Q: What does r2SCAN+rVV10 with HSE06 band edges give for nitrogen on the selenium site in Ga2TeSe4 (#87) (remark: further charges may be stable)?
A: The transition level ε(0/-) measured from the VBM is 0.48 eV and the transition level ε(0/-) measured down from the CBM is 1.72 eV.

Task: estimate the HSE06 result for O vacancy in Na3OCl (Pm-3m) (remark: further charges may be stable).
Answer: transition level ε(2+/+) measured from the VBM 1.86 eV, transition level ε(2+/+) measured down from the CBM 1.72 eV, transition level ε(+/0) measured from the VBM 2.64 eV and transition level ε(+/0) measured down from the CBM 0.94 eV

Task: estimate the r2SCAN+rVV10 with HSE06 band edges result for an iodine monovacancy in NbI4 (niobium tetraiodide) (#36) (site 8b at 0.24 0.24 0.84).
Answer: transition level ε(+/0) measured from the VBM 0.64 eV and transition level ε(+/0) measured down from the CBM 0.38 eV

Q: What does r2SCAN with HSE06 band edges give for N on O's site in Hf7ZrO16 (P1) (site 1a at 0.68 0.43 0.3) (remark: further charges may be stable)?
A: The transition level ε(3+/-) measured from the VBM is 1.59 eV and the transition level ε(3+/-) measured down from the CBM is 4.31 eV.